Calculated properties

the gas-phase reaction Hf(NEt2)(OMe)3 → Hf(OMe)3 + NEt2 was studied in a collision-limit estimate on CCSD(T)//PBE0-D3(BJ) (remark: not checked against measurements), where its upper limit of log10 k∞ (k∞ in s⁻¹) at 200 °C equals -20.6, its upper limit of log10 k∞ (k∞ in s⁻¹) at 300 °C equals -13.3 and its upper limit of log10 k∞ (k∞ in s⁻¹) at 400 °C equals -8.1. A Zn atom (bonded to 4 O at 1.92 to 2.07 Å; 2.4 Å from the defect's centre; 6.1 Å into the amorphous InGaZnO4 from the interface) at an O vacancy with added H (charge +3; 6.3 Å into the amorphous InGaZnO4 from the interface) in a stack of amorphous SiO2 film on amorphous InGaZnO4 was studied in HSE06 hybrid DFT (remark: one small model of the interface; includes a wider rearrangement of the stack; atoms move off their sites; the passivant doesn't stay bonded at the defect), where its q_IAO(Zn) in the ground state equals 1.51 e. the gas-phase reaction Rh(allyl)(chd) → Rh(allyl) + chd (chd: 1,3-cyclohexadiene) was studied in PBE0-D3(BJ), where its shortest Rh-C bond to the ligand that leaves, measured in the reactant before dissociation equals 2.102 Å, its longest Rh–C distance to the leaving group in the reactant equals 2.172 Å, its cumulative Wiberg-Mayer bond order of the leaving ligand to the remaining fragment equals 1.63, its sum of Bader atomic charges over the leaving ligand in the reactant equals -0.12 e and its electronic dissociation energy to unrelaxed fragments equals 383 kJ/mol. Within transition-state theory on optB88-vdW//r²SCAN+rVV10, the reaction Hf(NEtMe)4 → C12H31HfN4* + H* (by C-H scission; Hf(NEtMe)4 = tetrakis(ethylmethylamido)hafnium) at a full inhibitor layer of 3-hexyne (bound by hexyne → C6H9* + ½ H2; 2.7 per nm²), less one molecule per cell, on bare Cu(111) (1.48 nm² cell, gas at 10 Pa) (remark: not checked against measurements; a product has no bond to the surface, and might desorb; assumes that the H is carried off; the inhibitors move aside, over an unknown barrier; with estimated vibrations) is found to have a log10(net TOF / s⁻¹) at 150 °C, without competing reactions of -3.7, a log10(net TOF / s⁻¹) at 250 °C, without competing reactions of -3.8 and a log10(net TOF / s⁻¹) at 350 °C, without competing reactions of -3.9. A C atom (in C2H6Al; bonded to 3 H and Al; one of 2 alike) of the adsorbed product of the step O-SiMe3* + AlMe3 → O-AlMe2* + SiMe4 (earlier: SiMe3(NMe2) binds at O-H and loses NMe2 as HNMe2) on α-cristobalite SiO2(101) with 4.9 single silanols per nm² (coverage 0.61 per nm²) was studied in r²SCAN+rVV10 (remark: the product may have lower forms), where its length of the shortest carbon–hydrogen bond equals 1.09 Å, its C-H bond length (max) equals 1.10 Å, its length of the C–Al bond equals 1.96 Å and its perpendicular height above the outermost heavy atom of the adsorbate-free substrate equals 1.9 Å. Within rev-vdW-DF2//r²SCAN+rVV10, the reaction AsH2C(CH3)3(g) → AsHC(CH3)3* + H* (dissociative adsorption) at two neighbouring rebonded atoms at a step's foot (bare Si and bare Si) on clean stepped Si(001)-2×1 with rebonded SB steps (4.73 nm² supercell) (remark: r2SCAN+rVV10 missed its lab check on barriers; other bonds change too; the steps were kept buckled, though a level form with spins is lower in some methods) is found to have an Ea (relative to the adsorbed state) of 0.21 eV. Within r²SCAN+rVV10, an orthorhombic (Pca2_1) Hf0.5Zr0.5O2(001) ferroelectric capacitor with Pt(110) electrodes at zero bias (8 cation planes thick, ordered alloy, fcc Pt strained to fit the film, abrupt single-domain model, polarization counted from cubic fluorite, polarized from bottom to top, with one O vacancy in the outermost layer at the bottom interface, one per 79 Å², neutral cell, planes counted from the interface that the polarization points away from) (remark: not checked against measurements; the electrode is strained by up to 5.7%; an electrode reconstructed) is found to have a layer-averaged cation Bader charge (cation layer 7) of 2.67 e and a layer-averaged cation Bader charge (cation layer 8) of 2.51 e. the reactant complex of the gas-phase reaction MoCl5 + C6H5OH → Mo(OC6H5)Cl4 + HCl (doublet; second reactant: a molecular model of a phenolic hydroxyl; surface modeled: an oxidised carbon mask, or a resist) was studied in PW6B95-D3(BJ)//ωB97X-D3(BJ) (remark: not checked against measurements), where its enthalpy change from the free reactants at 298 K equals -50.2 kJ/mol. Within PBEsol on r²SCAN geometries, the model's 4 Ti atoms bonded to five N and two O in the electrode in a stack of amorphous ZrO2 between TiN(001) electrodes with 5.2 more O per nm² (remark: atoms' shifts narrowly missed their lab check; one small model of the interface) is found to have an initial-state ⟨ΔEB⟩ of Ti 2p referenced to the mean line inside the electrode of 0.85 eV, a minimum initial-state Ti 2p core-level shift relative to the mean line inside the electrode of 0.81 eV and a highest Ti 2p binding energy shift in the initial-state approximation, relative to the average binding energy in the electrode interior of 0.94 eV. An O atom (bonded to 1 In, 1 Ga and 2 Zn; 3.10 Å from the defect) at interstitial H (charge +1; as a hydroxyl; nearest metals Ga at 2.3 Å, Ga at 2.5 Å, In at 3.2 Å, Ga at 3.4 Å and In at 3.5 Å) in InGaZnO4 quenched into the amorphous state at 270 K ps⁻¹ was studied in r2SCAN meta-GGA (remark: such values missed their lab check; a learned potential made the glass; includes a lasting rearrangement of the glass; the sign means little, as η is near 1), where its C_Q (e²qQ/h) of ¹⁷O equals -2.74 MHz and its EFG tensor asymmetry equals 0.90. Within r²SCAN+rVV10//rev-vdW-DF2, H2O* → OH* + H* on Mo(110) already carrying 10.7 × 10¹⁴ O adatoms/cm² (supercell area of 1.12 nm²) (remark: the same calculation in rev-vdW-DF2 missed its lab check on clean surfaces' barriers; the layer rearranges into a lower form than its reference; the layer has a lower arrangement that the search missed; counts from the reactant's rearranged layer) is found to have an activation barrier relative to the adsorbed reactant of 0.81 eV and a reverse activation energy relative to the separately adsorbed products of 1.88 eV. Within optB88-vdW//rev-vdW-DF2, CH3CH2CH2/Pt(111) (remark: the same calculation in rev-vdW-DF2 missed its lab check) is found to have a formation energy (reference species: CH4(g), H2(g)) of 1.19 eV. Within r²SCAN+rVV10, the 180° domain wall on the (21-30) plane in wurtzite ZnS (IDB* with kinks 2.5 u.c. apart, migration step = shift of the existing kinks) (remark: not checked against measurements) is found to have a domain wall energy of 195.9 mJ/m², a domain-wall sideways-motion barrier per unit area (entire wall advancing one step) of 88.1 mJ/m², an activationless field for motion of the whole domain wall at 0 K of 22 MV/cm and a polarization change across the domain wall of 128.5 μC/cm². H interstitial in amorphous In-Ga-Zn-O (In:Ga:Zn = 4:1:1) (174-atom model no. 5) was studied in r²SCAN + transition-state theory (remark: a learned potential made the glass; the activation energy is too high, to judge by measurements), where its log10 of the defect diffusivity in cm²/s, charge +1, 100 °C equals -20.0, its log10 of the defect diffusivity in cm²/s, charge +1, 200 °C equals -16.2, its log10 of the defect diffusivity in cm²/s, charge +1, 300 °C equals -13.7 and its log10 of the defect diffusivity in cm²/s, charge +1, 400 °C equals -12.0. An O atom (bonded to 3 Ga; 2.63 Å from the defect) at interstitial H (charge -1; as H on metal; nearest metals Ga at 1.6 Å, Ga at 2.2 Å, Ga at 3.2 Å, Ga at 3.3 Å and In at 3.4 Å) in a-In–Ga–Zn–O with cation ratio In:Ga:Zn = 1:4:1 was studied in HSE06 on r²SCAN geometries (remark: such values missed their lab check; a learned potential made the glass; usually not the lowest form at this charge; includes a lasting rearrangement of the glass), where its C_Q (e²qQ/h) of ¹⁷O equals 4.88 MHz. Within rev-vdW-DF2//r²SCAN+rVV10, the etch step (*N)2ZrF2 + HF(g) + H2O(g) → (*N)ZrF3 + *NH + H2O(g) (HF breaking the Zr-N back bond, with H2O as the proton's relay; once the site has reacted with 1 HF; Zr in place of the reacting Si atom; the site also has a dative bond to *NH; the site also has a dative bond to *NH2) on β-Si3N4(0001) with 6.0 × 10¹⁴ NH2/cm² and 6.0 × 10¹⁴ NH/cm² (cell area 1.50 nm²) (remark: not checked against measurements) is found to have a pre-reaction coadsorption energy of the two molecules (negative values indicate binding) of -1.23 eV.